Simulation summary

Compound; System; Theory; Remark; Result
dissociation of adsorbed Al(C2H5)2I into adsorbed Al(C2H5)2 and I on the Al/Sc-terminated Al3Sc(111) surface; -; optB88-vdW//rev-vdW-DF2; "this method puts whole depositions too far uphill; an adsorbate has partly split"; reaction energy (each species adsorbed separately) -0.04 eV
bare W(110); "reaction [CH3O3S]* + HfCp(NMe2)3 → NMe2* + [CH3O3S]Hf(C5H5)(NMe2)2* (HfCp(NMe2)3 = (cyclopentadienyl)tris(dimethylamido)hafnium) at a full inhibitor layer of methanesulfonic acid (bound by MeSO3H → CH3SO3* + ½ H2; 6.1 per nm²), 1.48 nm² cell, gas at 10 Pa"; transition-state theory on r2SCAN+rVV10; "not checked against measurements; from a constrained structure, not a true saddle; the final products' energy is unknown; with estimated vibrations"; "log10 of the net rate per site in s⁻¹, ignoring competing reactions (150 °C) -109.3; log10 of the net rate per site in s⁻¹, ignoring competing reactions (250 °C) -89.8; log10 of the net rate per site in s⁻¹, ignoring competing reactions (350 °C) -76.5"
amorphous InGaZnO4 (cooled at 3 K/ps); "O atom (bonded to 2 Ga and 1 Zn; to 2 Ga and 2 Zn without the defect; 2.79 Å from the defect) at an O vacancy (charge +2; the missing O was bonded to 2 In, 1 Ga and 1 Zn; nearest metals In at 2.4 Å, In at 2.5 Å, Zn at 2.5 Å, Ga at 2.9 Å and Ga at 3.4 Å)"; HSE06 on r2SCAN geometries; "such values missed their lab check; a learned potential made the glass"; quadrupole coupling C_Q of ¹⁷O 6.16 MHz
aqueous [CuBr(H2O)3]; distorted tetrahedral, singlet; ωB97M-V/SMD//B3LYP-D4 with no outer waters; -; "HOMO energy -8.191 eV; LUMO energy (may be a diffuse state) 0.499 eV; continuum solvation energy -135.4 kJ/mol; dipole moment 12.56 D"